DFT results

| Compound | Symmetry | Case | Method | Remark | Result |
|---|---|---|---|---|---|
| ScAl | Pm-3m | Ag on Sc's site, rich limits set by the pure elements or spontaneous vacancies, ignoring other compounds | RPBE on r2SCAN geometries | not checked against measurements | solution energy (Sc-rich, Ag from bulk Ag) 0.80 eV; solution energy (Al-rich, Ag from bulk Ag) -0.07 eV |
| an extra Rh atom in amorphous Zn2SiO4 | - | charge +2, Fermi level at mid-gap, mean over cells' lowest sites | DD-PBE0 on r2SCAN geometries | not checked against measurements; a learned potential made the glass | solution energy (against a free Rh atom) -3.39 eV |
| CoAl | Pm-3m | Ar trapped at a vacancy of Co, Ar next to 8 Al and 6 Co, including the vacancy's formation, Ar taken from Ar gas, removed Co referred to the pure element | r2SCAN+rVV10 on rescaled r2SCAN geometries | not checked against measurements; run without spin, though r2SCAN would give the crystal moments | solution energy (without zero-point energy) 9.69 eV; solution energy (with zero-point energy from r2SCAN) 9.73 eV |
| Pd2Si | P-62m | Mo on Si's site, the lowest of the inequivalent sites, rich limits set by the pure elements or spontaneous vacancies, ignoring other compounds | optB86b-vdW on r2SCAN geometries | not checked against measurements | solution energy (Pd-rich, Mo from bulk Mo) 1.39 eV; solution energy (Si-rich, Mo from bulk Mo) 3.41 eV |
| Ru interstitial in a-Ge2As3Se5 | - | charge -1, Fermi level at the gap centre, ⟨lowest-energy site⟩ averaged over the simulation cells | PBEsol on r2SCAN geometries | not checked against measurements; a learned potential made the glass; the guest binds to a flaw of the glass in some cells; the glass settled further in some cells; charge or spin leaves the guest in some cells | solution energy (against bulk Ru) -0.02 eV; solution energy (against a free Ru atom) -7.79 eV |
| extra Ni atom in phosphosilicate glass with one P to eight Si | - | in the 0 charge state, mean over the most stable site of each cell | PBEsol on r2SCAN geometries | not checked against measurements; the glass is a bond-switching model; this method may prefer other sites | solution energy (against bulk Ni) 2.62 eV; solution energy (against a free Ni atom) -2.84 eV |
| Ti2AlC | P6_3/mmc | Ga_{Al} | RPBE on r2SCAN geometries | not checked against measurements | solution energy (against bulk Ga and bulk Al) -0.17 eV |
| Hf | P63/mmc | Ga on Hf's site | DFT (r2SCAN) | not checked against measurements | solution energy (against bulk Ga) -0.61 eV |
| zirconium disilicide (ZrSi2) | Cmcm | Sb_{Si}, most favorable crystallographically distinct site | RPBE on r2SCAN geometries | not checked against measurements | solution energy (against bulk Sb and bulk Si) 0.91 eV |
| vanadium aluminium carbide (V2AlC) | P6_3/mmc | Sb_{V} | DFT (r2SCAN) | not checked against measurements | solution energy (against bulk Sb and bulk V) 5.43 eV |
| Ta4N5 | I4/m | Cd_{N}, most stable of the symmetry-inequivalent sites, chemical-potential limits from the pure elements or the onset of spontaneous vacancies, other compounds neglected | RPBE on r2SCAN geometries | not checked against measurements | solution energy (Ta-rich, Cd from bulk Cd) 3.62 eV; solution energy (N-rich, Cd from bulk Cd) 5.04 eV |
| RuSi | Pm-3m | Ti on Ru's site | RPBE on r2SCAN geometries | not checked against measurements | solution energy (against bulk Ti and bulk Ru) 1.24 eV |
| niobium trialuminide (NbAl3) | I4/mmm | S_{i}, S incorporated from H2S with loss of H2, at its preferred site coordinated to 3 Al and 2 Nb | r2SCAN+rVV10 on rescaled r2SCAN geometries | not checked against measurements | solution energy (without zero-point energy) 3.92 eV; solution energy (with zero-point energy from r2SCAN) 3.87 eV |
| organosilicate glass (SiCOH) with one methyl group to each Si (modelled as Si22C22O33H66) | - | one Kr atom, at one cell's lowest site, centred 2.09 Å from the nearest atom of the undisturbed glass, closest contact Kr to H 2.81 Å | PBE0-D3(BJ) on r2SCAN+rVV10 geometries | not checked against measurements; the glass is a bond-switching model | solution energy (from the free gas, negative if bound) -0.14 eV |
| WSi2 | I4/mmm | Ga on W's site, rich limits set by the pure elements or spontaneous vacancies, ignoring other compounds | optB86b-vdW on r2SCAN geometries | not checked against measurements; may not be converged with the cell's size | solution energy (W-rich, Ga from bulk Ga) 4.23 eV; solution energy (Si-rich, Ga from bulk Ga) 3.30 eV |
| an extra Si atom in amorphous Ta39Al14N47 | - | relaxed from the largest voids, mean over sites | DFT (r2SCAN) | not checked against measurements; a learned potential made the glass | solution energy (against bulk Si) 1.69 eV |
| dititanium nitride (Ti2N) | P4_2/mnm | S_{i}, most stable, S-for-N kick-out, S surrounded by 6 Ti, host N relaxed off lattice sites, reservoir S2(g) | DFT (r2SCAN) | not checked against measurements; the lowest interstitial has a host atom off its site, which may take a high barrier to reach; in the undisturbed crystal it would dissolve less, bind to vacancies more strongly and perhaps move faster | solution energy (without zero-point energy) -0.76 eV; solution energy (with zero-point energy) -0.70 eV |
| Au interstitial in a-Ni60Nb40 | - | largest interstitial voids as initial sites, relaxed, arithmetic mean over sites | PBEsol on r2SCAN geometries | not checked against measurements; a learned potential made the glass | solution energy (against bulk Au) 0.81 eV; solution energy at the easiest hop's saddle (against bulk Au) 1.99 eV |
| TiSi2 | Fddd | Sb on Si's site, rich limits set by the pure elements or spontaneous vacancies, ignoring other compounds | optB86b-vdW on r2SCAN geometries | not checked against measurements | solution energy (Ti-rich, Sb from bulk Sb) 0.23 eV; solution energy (Si-rich, Sb from bulk Sb) 1.06 eV |
| osmium (Os) | P6_3/mmc | Ca_{Os} | DFT (r2SCAN) | not checked against measurements | solution energy (against bulk Ca) 3.33 eV |
| Rh interstitial in a-TiO2 | - | charge +2, Fermi level at the gap centre, ⟨lowest-energy site⟩ averaged over the simulation cells | DFT (r2SCAN) | not checked against measurements; a learned potential made the glass | solution energy (against bulk Rh) -0.03 eV; solution energy (against a free Rh atom) -5.44 eV |
| titanium diboride (TiB2) | P6/mmm | Be_{Ti}, chemical-potential range limited by precipitation of the pure elements or by vacancies forming spontaneously, without other compounds as competing phases | optB86b-vdW on r2SCAN geometries | not checked against measurements; may not be converged with the cell's size | solution energy (Ti-rich, Be from bulk Be) 4.28 eV; solution energy (B-rich, Be from bulk Be) 0.99 eV |
| a-HfO2 | - | one triplet O2 molecule, min.-energy site, 1 cell, d(center–nearest atom) = 2.2 Å in pristine glass, min. contact d(O···O) = 2.45 Å | r2SCAN+rVV10 | not checked against measurements; a learned potential made the glass; the search can miss sites where the gas takes an electron or reacts | solution energy (from the free gas, negative if bound) 0.86 eV; zero-point correction to the solution energy 0.06 eV |
| Si30B8O72 model of borosilicate glass with four B for every 15 Si | - | one N2 molecule, guest in the most stable position of one cell, its centre 3.21 Å from the nearest atom of the empty glass, nearest guest–host pair N–B at 3.11 Å | r2SCAN on r2SCAN+rVV10 geometries | not checked against measurements; the glass is a bond-switching model | solution energy (from the free gas, negative if bound) -0.10 eV |
| Mo3Al | Pm-3n | K on Al's site, rich limits set by the pure elements or spontaneous vacancies, ignoring other compounds | RPBE on r2SCAN geometries | not checked against measurements | solution energy (Mo-rich, K from bulk K) 7.62 eV; solution energy (Al-rich, K from bulk K) 8.54 eV |
| NiSi2 | Fm-3m | Fe on Si's site | RPBE on r2SCAN geometries | not checked against measurements | solution energy (against bulk Fe and bulk Si) 0.22 eV |
| Ta5N6 | P6_3/mcm | F_{i}, F incorporated from HF with loss of H2, at its preferred site coordinated to 6 N and 2 Ta | r2SCAN+rVV10 on rescaled r2SCAN geometries | not checked against measurements; the real crystal is probably full of vacancies, unlike this ideal one | solution energy (without zero-point energy) 2.39 eV; solution energy (with zero-point energy from r2SCAN) 2.35 eV |
| Ni3Si | Pm-3m | interstitial Ga | optB86b-vdW on r2SCAN geometries | not checked against measurements; it pushes an atom of Si off its site | solution energy (against bulk Ga) 3.16 eV |
| In interstitial in a-Hf41Si11N48 | - | largest interstitial voids as initial sites, relaxed, arithmetic mean over sites | DFT (r2SCAN) | not checked against measurements; a learned potential made the glass | solution energy (against bulk In) 1.44 eV |
| divanadium nitride (V2N) | P-31m | Be_{V} | optB86b-vdW on r2SCAN geometries | not checked against measurements | solution energy (against bulk Be and bulk V) 1.79 eV |
| rhodium monosilicide (RhSi) | Pnma | Na_{Si} | PBEsol on r2SCAN geometries | not checked against measurements | solution energy (against bulk Na and bulk Si) 3.60 eV |
| tantalum(III) nitride (TaN) | P-62m | Cu_{i} | PBEsol on r2SCAN geometries | not checked against measurements; may not be converged with the cell's size; it pushes an atom of N off its site | solution energy (against bulk Cu) 6.85 eV |